Calculated properties

[optB88-vdW//rev-vdW-DF2] elementary step H2O2_ad → 2 OH_ad on Rh(111) with a Cl precoverage of 6.0 × 10¹⁴ atoms/cm², cell cross-section 1.01 nm^2 (remark: the same calculation in rev-vdW-DF2 missed its lab check on clean surfaces' barriers; the saddle has no imaginary mode on a rigid slab; any barrier to entering the layer is left out; the saddle is mainly another motion than the bond's breaking): transition-state level on the energy profile, with the gas-phase reactant as zero = -0.66 eV
[DD-PBE0 on HSE06 geometries] hafnium dioxide [Pca2_1], complex formed by the H interstitial and a Sc-on-Hf substitution, charge -1, spin 1/2, about C1 symmetry, nucleus: Sc with 7 O at 2.11 to 2.31 Å and 1 H at 2.39 Å, part of the defect, 2.39 Å from the atom with the most spin (remark: transition-metal guests' couplings missed their lab check; this charge is never the stable one; the electron may be partly the host's own): isotropic ⁴⁵Sc hyperfine coupling constant A_iso = -3.77 MHz, b(⁴⁵Sc) (where A∥ = a + 2b) = -0.51 MHz
[r2SCAN+rVV10] free-standing slab model of the anatase (I41/amd) TiO2 (101) surface containing 6 cation layers, bare 2×1 supercell of 39 Å² with 1 Zr substituting for Ti, dopants in cation layer 2 from the surface (remark: not checked against measurements): solution energy (taking up monoclinic ZrO2 and giving off rutile TiO2) = 0.582 eV per Zr, change in the vacuum level difference across the slab relative to the undoped slab (surface closer to the dopants minus surface farther away) = 0.09 eV
[hybrid DFT (HSE06)] cubic diamond (carbon), complex formed by substitutional Mg and substitutional Be, energetically preferred configuration in each charge state: relaxation volume ΔV_rel of the 0 charge state = 10.4 Å^3, strain derivative of the formation energy in charge state 0 under tensile biaxial strain in the (001) plane = -537 meV/%, minimum ∂E_form/∂ε over orientations, uniaxial tension along [110] with lateral relaxation, charge state 0 = -304 meV/%, strain derivative of the defect formation energy for uniaxial stress along [110] (tensile strain positive), charge state 0, maximum over defect orientations = -228 meV/%
[ωB97X-D3(BJ)] transition state of the gas-phase ligand exchange TaH3Cp2 + AlCl3 → TaH3CpCl + AlCpCl2, elementary reaction 2 of 2 in the spin-singlet route: Al-C bond distance (bond that forms during the reaction) = 2.03 Å, Mayer bond order (MBO) of the Al–C bond created during the reaction = 0.98
[hybrid DFT (HSE06)] V_O+2H defect near the interface of Al2O3 on GaAs(001) with an Ga-terminated surface, 0.1 Å into the amorphous Al2O3 from interface 1, the upper cation-terminated (001) face of GaAs against Al2O3 (remark: one site in one model; this method missed its lab check): isotropic 69Ga hyperfine splitting constant of the atom bearing the most spin density, in the +1 charge state = 2632.1 MHz
[ωB97M-V/SMD//B3LYP-D4] the first transition state in the aqueous cleavage of the Si-N bond of Si(NH2)(OH)2-NH2 (a cluster model of silicon nitride) by OH⁻ with N(CH3)4⁺, 3 further explicit waters, etchant at 1 mol/L, its parts already together, associative path; at this point: Si-O forms and H transfer: Wiberg bond order between the central Si and the leaving N = 0.80, net atomic charge of the silicon centre from intrinsic atomic orbitals = 1.82 e, leaving N atom charge (IAO) = -1.05 e, Wiberg index for the partially formed Si-O bond = 0.15
[ωB97M-V/SMD//B3LYP-D4] wet-etch intermediate for breaking the Hf-N bond of HfF3-NHHf(OH)3 (cluster model for the oxidised surface of Hf nitride) with aqueous H3PO4, 3 further explicit waters, etchant at 1 mol/L, a path on which the metal first binds the new group; at this point: with the bond whole and a new group other than water on the metal: Wiberg bond order between the central Hf and the leaving N = 0.45, net atomic charge of the hafnium centre from intrinsic atomic orbitals = 1.85 e, leaving N atom charge (IAO) = -0.99 e
[r2SCAN ΔSCF on r2SCAN+rVV10 geometries] hydroxylated hexagonal La2O3(0001), with 10.0 OH per nm², surface O atom (bonded to H and 2 La; donating an H bond to S; 0.1 Å below the adsorbate-free surface's top heavy atom; one of 2 alike) beside reacted H2S (split into SH (on La) and H (on O)), coverage 0.83 per nm² (remark: its lab check passed, but had no case like this; one of several forms of this termination; the surface is metastable, as it has a lower form; the substrate's O line converged slowly; other products may be lower): initial-state component of the O 1s binding energy shift with respect to the substrate line = 0.39 eV
[DD-PBE0] interstitial H in amorphous In-Zn oxide (In:Zn = 1:2), 156-atom sample no. 3 (remark: a learned potential made the glass; the activation energy is too high, to judge by measurements): effective long-range hopping barrier with the deepest site as energy zero, charge +1 = 1.35 eV
[DFT (r2SCAN)] a-InGaZnO (In:Ga:Zn = 1:2:1), In atom (with a share of the trapped electrons; neighbours O at 2.21, 2.25, 2.30, 2.31 and 2.32 Å; nearest metal Ga at 2.75 Å; 1.69 Å from the defect) at an O vacancy with one H 2.3 Å away (charge -1; as H on metal; the missing O was bonded to 1 In, 2 Ga and 1 Zn; the metals nearest to the vacant site are Ga at 1.6 Å, In at 1.7 Å, Ga at 2.5 Å, Zn at 2.6 Å and In at 3.7 Å) (remark: a learned potential made the glass; metals trap two of the electrons, and in HSE06 such forms are almost never as stable as charge +1): excess s-electron population in the atomic sphere over that of the same atom in the absence of the defect = 0.08
[PBEsol ΔSCF on r2SCAN+rVV10 geometries] fluorine-passivated anatase TiO2(101), 5.2 terminal + 5.2 bridging F per nm², C atom (bonded to 2 O and C) of intact adsorbed acetic acid, at a coverage of 0.86/nm² (remark: its lab check passed, but had no case like this; less sure, as electrons probably drifted into a level that the hole pulls down): BE(C 1s) relative to E_vac of the surface prior to adsorption (single-line experimental calibration) = 295.67 eV
[RPBE//r2SCAN+rVV10] SnF4(001) surface, ligand transfer F* + GeCl4 → Cl* + GeFCl3, which hands Cl to a top Sn atom (originally bonded to 6 F), 1.65 nm^2 surface supercell (remark: not checked against measurements): binding energy of the reactant on the surface before reaction (negative if bound) = 0.48 eV, energy of the separated products relative to the separated reactants = -0.12 eV, energy of the adsorbed product state with respect to the separated reactants = 0.22 eV, energy of the desorbed gaseous product relative to its adsorbed state = -0.34 eV
[ωB97M-V/C-PCM//B3LYP-D4] Si(OH)3-C6H5 cluster (modelling a low-k film, as deposited or after a plasma) undergoing Si-C bond cleavage by HF in water, with 3 extra water molecules treated explicitly, 1 mol L⁻¹ etchant, direct pathway involving no adduct (remark: this method missed its lab check): Gibbs free energy of association of the separated reactants into the reactant complex at 25 °C = 16.5 kJ mol⁻¹, TS1 Gibbs energy minus the sum of the isolated reactant Gibbs energies (H transfer, T = 25 °C) = 133.7 kJ mol⁻¹, relative Gibbs energy of the intermediate (bond unbroken, 25 °C, separated reactants = 0) = 106.9 kJ mol⁻¹, Gibbs energy of the second transition state relative to the separated reactants (Si-F forms and Si-C breaks, 25 °C) = 124.8 kJ/mol, ΔG of the product complex vs. separated reactants (25 °C) = -94.1 kJ mol⁻¹
[transition-state theory on r2SCAN+rVV10 with PBEsol's prefactor] single Sn adatom at a triangular-microfacet step edge (B step) on the (0001) face of Hf (remark: this method missed its lab check on barriers; the program warned about an electronic state; the slab's magnetism may be an artefact): rate constant k(25 °C) per path for descent of the step by hopping = 4.6e-05 s⁻¹, rate constant k(100 °C) per path for descent of the step by hopping = 0.092 s⁻¹, rate constant k(250 °C) per path for descent of the step by hopping = 530 s⁻¹, rate constant k(400 °C) per path for descent of the step by hopping = 64000 s⁻¹
[RPBE//rev-vdW-DF2] SiH3Cl* → SiH2Cl* + H* on Si-terminated NbSi2(10-12) with 13.7 Si/nm² preadsorbed, cell cross-section 1.53 nm^2 (remark: the layer has a lower arrangement that the search missed; the reactant is unbound in this method, so this means little): forward activation barrier from the adsorbed reactant = 0.62 eV
[HSE06 ΔSCF on r2SCAN+rVV10 geometries] (OH + H)/Si(100)-(2×1) (one pair per dimer, all OH on one side of the row), C atom (in C4H12O4Ti; bonded to 3 H and O; C-O 1.40 Å; one of 3 alike) of reacted Ti(OMe)4 (turned into C4H13O5Ti (with OH from the slab, on Si)), at a coverage of 0.85/nm² (remark: not checked against measurements; the surface is metastable, as it has a lower form; other products may be lower): core-level C 1s binding-energy shift (relative to C bonded to 3 H and O in gaseous Ti(OMe)4) = -0.65 eV
[HSE06 ΔSCF on r2SCAN+rVV10 geometries] hydroxylated (010) face of beta-Ga2O3 bearing 5.8 terminal and 5.8 bridging OH groups per square nanometer, O atom (in CHO2; bonded to C, and to Ga of the surface; accepting an H bond from O) of reacted HCOOH (split into CHO2 (on Ga) and H (on O)), at a coverage of 0.73/nm² (remark: its lab check passed, but had no case like this; other products may be lower): BE(O 1s) relative to E_vac of the surface prior to adsorption (single-line experimental calibration) = 537.16 eV, binding energy offset of the oxygen 1s photoemission peak from the substrate's own peak = 1.40 eV
[TASK on r2SCAN+rVV10 geometries] 2H-MoTe2 (P63/mmc) with As on 6.25% of the Te sites (1.6×10²¹ cm⁻³), bulk layered crystal, periodic array of neutral dopants, at the undoped r2SCAN+rVV10 lattice, no spin-orbit coupling (remark: not checked against measurements; its carriers are neither clearly free nor bound): energy of the K conduction valley above the CBM, undoped host = 0.027 eV, doping-induced change in the separation of the K conduction valley from the CB minimum = -0.070 eV, Ev − Ev,K (undoped host) = 0.038 eV
[DD-PBE0 on HSE06 geometries] 4H-silicon carbide, complex formed by a C self-interstitial and a vanadium-on-Si substitution, 4H polytype, charge +1, spin 1, on the quasi-cubic site of Si, about C3v symmetry, nucleus: Si with 4 C at 1.85 to 1.90 Å, 3.21 Å from the atom with the most spin, mean of 6 alike (remark: the ground state is unsure): Voronoi atomic spin population ρ = 0.007 electrons
[PBEsol at r2SCAN's lattice] low quartz (silicon dioxide), complex formed by a Si monovacancy and a S-on-O substitution, charge 0, C1 symmetry, local vibrational mode: the highest of 2, mostly of atoms other than the defect's S, in a phonon gap (remark: its lab check passed, but had no case like this; the defect's name may not fit its relaxed structure): harmonic frequency ω = 953 cm^-1
[optB88-vdW//rev-vdW-DF2] Ru(CH3)Cp(CO)2 adsorbed on Ru(0001) precovered with 10.1 H per nm², cell cross-section 1.59 nm^2 (remark: the same calculation in rev-vdW-DF2 missed its lab check on clean surfaces; the search may have missed a lower arrangement of the layer): adsorption energy ΔE_ads (exothermic negative) = -2.35 eV
[DFT (r2SCAN)] O-vacancy defect near the interface between HfSiO4 and Si(001), 2.7 Å into the amorphous HfSiO4 from interface 1, the upper (001) face of Si against HfSiO4, total charge 0, reaction: the O vacancy + H2 → 2 H on its cations (remark: one path at one site in one model; the end differs between HSE06 and r2SCAN; not checked against measurements): reverse barrier = 1.12 eV, EFS − EIS = -0.49 eV
[ωB97M-V//r2SCAN+rVV10] LaCl3(10-10), reaction La* + Cl* + HNMe2(g) → La(NMe2)* + HCl(g) at a top La atom (originally bonded to 8 Cl), 1.96 nm² cell (remark: not checked against measurements): reaction energy for uptake of the ligand = 1.47 eV